tetragonal Zn2PuLaAs2O2 in P4mm by r2SCAN => saturation magnetic polarisation Js 0.39 T